Computed values

We ran DFT (LDA) on a sheet of FeI2 (P-3m1) (3 layers) and found that its net magnetization is 1.3 μB/atom.
When Fe5Ni(010) (Cmmm, #65) (18.1 Å film) is calculated with DFT-PBE, the net magnetization is 2.3 μB/atom.
When Be3LaYAs4 (P-6m2, #187) is calculated with rSCAN (remark: doubtful: the cell and its end members may not have kept one structure), the Be3La2As4–Be3Y2As4 mixing energy (P-6m2 endmembers as reference) is 26.73 meV per atom.
When TiSnSe4 (P2/m, #10) is calculated with optB88-vdW, the density of states within about 0.4 eV of the Fermi energy is 0.352 states/eV per atom.
We ran LAK on CaH2GeO4 (I-42d) and found that its direction-averaged hole mass mh (harmonic mean) is 2.826 m_0.
When a (10-11) thin film of LiNbO3 (about 9 Å thick, with Se for the outermost O) is calculated with HSE06@PBE, the VBM depth below vacuum is 7.2 eV.
When MnP-type PtSi(010) (10.8 Å film) is calculated with DFT-PBEsol, the γ_surf is 1.7 J m⁻².
When ZnSnN2(11-20) (P3m1, #156) (6.8 Å film) is calculated with DFT-PBEsol, the VBM depth below vacuum is 5.3 eV.